Simulation summary

tetragonal Hf<sub>8</sub>FeCoZn<sub>2</sub> (space group #139) | r²SCAN+rVV10 (remark: doubtful: the cells may be in different spin or electronic states, so their differences needn't come from the stated change) | energy of mixing from Hf4FeZn and Hf4CoZn in the P4/mmm structure -8.456 meV/atom